DFT results

NiAs-type CrSe in P63/mmc, (10-10) surface, 13.1 Å film | CHGNet 0.3.0 (machine-learned potential) (remark: not the ground state) | surface energy 0.3 J/m²
monoclinic CsGeBrCl2 in #8 | GW (G0W0@LDA) | calculated band gap 2.7 eV
rutile HfO2 in P42/mnm, neutral Hf vacancy, 24-atom cell, O-rich | SevenNet-0 (machine-learned potential) | formation energy 5.9 eV
TaSnSeS3, two-dimensional crystal | r²SCAN | density of states within about 0.4 eV of the Fermi level 0.330 states/eV per atom | energy of mixing from TaSnS4 and TaSnSe4 as such sheets -1.787 meV/atom
rhombohedral HgCdSeTe(11-20) in #160, 4.6 Å thick layer | GGA-PBE | mean distance to the nearest neighbour 2.663 Å | distance between the film's outermost nuclei 3.017 Å | shortest distance between two atoms 2.600 Å
In4Ga2Se3S3, two-dimensional crystal | PBE+D3 | calculated band gap 1.5 eV
trigonal InBP2 in #156, neutral indium-on-boron antisite defect (In_B), 36-atom supercell, elemental reference states | GGA-PBEsol | formation energy -0.9 eV
hexagonal Ta2Mo3C5 in #187 | GGA-PBEsol | density of states within about 0.4 eV of the Fermi level 0.417 states/eV per atom
cubic Ba4SO3 in #221 | GGA-PBE (remark: doubtful: it includes the strain energy of another functional's geometry) | energy of mixing from BaO and BaS in the Fm-3m structure 178.0 meV/atom
HfZrSi2, (001) surface slab, film thickness ~12 Å, plane indexed on the ordered lattice, Ti replacing the outermost Zr atoms | r²SCAN | density of states within about 0.2 eV of the Fermi level 0.553 states/eV per atom
delta-gallium selenide, two-dimensional crystal, 3-layer slab | r2SCAN+rVV10 | electron affinity 3.7 eV; vs experimental value: GaSe (phase not stated): electron affinity = 3.35 eV
theta-CuGa2 in P4/mmm, (001) surface, 11.5 Å film | PW91 | work function 4.7 eV
trigonal ScAl2N3 in #164 | HSE | calculated smallest direct gap 3.824 eV
monoclinic BiSb3Se2Te4(010) in #8, 4.2 Å thick layer | r2SCAN+D4 | ionization energy 5.0 eV
HgGeNAs in P3m1 | TPSS (remark: doubtful: it includes the strain energy of another functional's geometry) | formation energy 0.4 eV per atom
tetragonal tin diselenide (SnSe2) in #122, (110) surface plane, 8.9 Å thick layer | HSE06@PBE | calculated band gap 2.2 eV; vs experimental value: bulk SnSe2 (phase not stated): band gap = 1.0 eV (single crystal, indirect)